Computed values

Within r2SCAN+rVV10, charge-compensated Ca-doped HfO₂, space group Pbcn (No. 60), 3.12% cation-site doping, 1.56% of O sites vacant (clamped to the polar phase's (001) plane at -2% biaxial strain, in its own lowest orientation, one quasi-random Hf31CaO63 cell) is found to have an effective coordination number of calcium of 5.0, an average bond length of Ca of 2.263 Å, an effective coordination number of hafnium of 5.7, an average bond length of Hf of 2.071 Å, an effective coordination number of oxygen of 2.9 and an average bond length of O of 2.074 Å.

a perovskite-type SrTiO₃/CaZrO₃ superlattice with (110) interfaces (1 and 1 cation planes in turn, stress-free, space group Ccc2) was studied in r2SCAN+rVV10 (remark: not checked against measurements), where its Ca effective coordination number equals 6.1, its maximum deviation of calcium from its ideal crystallographic position equals 0.59 Å, its average Zr bond length equals 2.084 Å, its shortest nearest-neighbour bond length at Zr sites equals 2.039 Å, its Zr effective coordination number equals 5.9 and its maximum deviation of zirconium from its ideal crystallographic position equals 0.12 Å.

ZrO₂ + 3.12 at.% Ca (cation basis), orthorhombic Pbca, antipolar, with 1.56% of O sites empty to balance the dopant charge (clamped to the polar phase's (111) plane at -2% biaxial strain, in its own lowest orientation, one quasi-random Zr31CaO63 cell) was studied in r2SCAN+rVV10, where its effective coordination number of calcium equals 5.9, its average bond length of Ca equals 2.286 Å, its effective coordination number of zirconium equals 6.7, its average bond length of Zr equals 2.133 Å, its effective coordination number of oxygen equals 3.4 and its average bond length of O equals 2.134 Å.

the 8-formula-unit SrTiO₃ perovskite supercell with 4 Ca substituted for Sr (one quasi-random cell, (001) film at 0% biaxial strain, space group Pm) was studied in r2SCAN+rVV10 (remark: not checked against measurements; for one orientation of the dopants), where its Ca effective coordination number equals 8.2, its maximum deviation of calcium from its ideal crystallographic position equals 0.45 Å, its average Ti bond length equals 1.941 Å, its shortest nearest-neighbour bond length at Ti sites equals 1.829 Å, its Ti effective coordination number equals 5.7 and its maximum deviation of titanium from its ideal crystallographic position equals 0.16 Å.

monoclinic Hf₀.₅Zr₀.₅O₂, space group P21/c, doped with calcium (3.12% of cation sites) and containing 1.56% compensating oxygen vacancies (clamped to the polar phase's (001) plane at +1% biaxial strain, in its own lowest orientation, one quasi-random Zr16Hf15CaO63 cell) was studied in r2SCAN+rVV10, where its effective coordination number of calcium equals 5.9, its average bond length of Ca equals 2.282 Å, its effective coordination number of hafnium equals 6.7, its average bond length of Hf equals 2.132 Å, its effective coordination number of zirconium equals 6.6 and its average bond length of Zr equals 2.145 Å.

a perovskite-type SrTiO₃/CaHfO₃ superlattice with (001) interfaces (1 and 1 cation planes in turn, stress-free, space group Pc) was studied in r2SCAN+rVV10 (remark: not checked against measurements), where its Ca effective coordination number equals 7.5, its maximum deviation of calcium from its ideal crystallographic position equals 0.30 Å, its average Ti bond length equals 1.945 Å, its shortest nearest-neighbour bond length at Ti sites equals 1.867 Å, its Ti effective coordination number equals 5.4 and its maximum deviation of titanium from its ideal crystallographic position equals 0.17 Å.

Within r2SCAN+rVV10, Ca-substituted polar orthorhombic HfO₂ with Ca on 6.25% of cation sites and 3.12% of the O sites vacant to compensate it (stress-free, one quasi-random Hf30Ca2O62 cell) is found to have an effective coordination number of calcium of 5.9, an average bond length of Ca of 2.303 Å, an effective coordination number of hafnium of 6.6, an average bond length of Hf of 2.124 Å, an effective coordination number of oxygen of 3.4 and an average bond length of O of 2.128 Å.

the tetragonal (P42/nmc) phase of HfO₂ doped with Ca on 6.25% of cation sites, with 3.12% of the O sites vacant for charge compensation (clamped to the polar phase's (001) plane at 0% biaxial strain, in its own lowest orientation, one quasi-random Hf30Ca2O62 cell) was studied in r2SCAN+rVV10 (remark: the tetragonal cell is distorted, and is tetragonal only on average), where its effective coordination number of calcium equals 6.9, its average bond length of Ca equals 2.387 Å, its effective coordination number of hafnium equals 6.6, its average bond length of Hf equals 2.130 Å, its effective coordination number of oxygen equals 3.4 and its average bond length of O equals 2.138 Å.

Within r2SCAN+rVV10, monoclinic (P21/c) HfO2 with Ca on 3.12% of the cation sites and compensating vacancies on 1.56% of the O sites (stress-free, one quasi-random Hf31CaO63 cell) is found to have an effective coordination number of calcium of 5.9, an average bond length of Ca of 2.264 Å, an effective coordination number of hafnium of 6.6, an average bond length of Hf of 2.123 Å, an effective coordination number of oxygen of 3.4 and an average bond length of O of 2.127 Å.